With r2SCAN+rVV10, we obtain for perovskite-type BaTiO3 with 2 Y and 1 vacancy, both on the Ba sublattice, per 8 formula units (lowest arrangement found, stress-free, space group P4mm) (remark: not checked against measurements; functionals give different forms of the perovskite cell) a largest displacement of O from its ideal site of 0.43 Å.
With r2SCAN-D4//ωB97X-D3(BJ), we obtain for the gas-phase dissociative ionization e⁻ + MeOCH2CH2OMe → CH3OCH2CH2OCH2⁺ (rearranged) + H + 2 e⁻ (parent molecule: 1,2-dimethoxyethane) a thermochemical threshold energy at 0 K of 10.17 eV.
With RPBE, we obtain for the vacancy-mediated Si self-diffusion jump in orthorhombic zirconium disilicide (ZrSi2) (Cmcm, orthorhombic) (2.39 Å jump with fractional vector 0, -0.1, -0.5, from the 4c Si site whose nearest neighbor is Si at 2.39 Å to an equivalent one) (remark: not checked against measurements) an energy barrier of 0.32 eV.
Calculations on the ligand transfer F* + BBr3 → Br* + BFBr2, which hands Br to a top Hf atom (originally bonded to 5 F and 3 O) on fluorinated monoclinic HfO2(-111), with 18.3 F per nm² (1.31 nm² cell) with r2SCAN+rVV10 (remark: not checked against measurements; a surface atom is also pulled from its site; the product has a lower form; the starting site has a lower form; the surface is metastable, as it has a lower form) yield a reaction energy (from the separated reactants to the separated products) of 0.45 eV and a desorption energy of the gaseous product of 0.59 eV.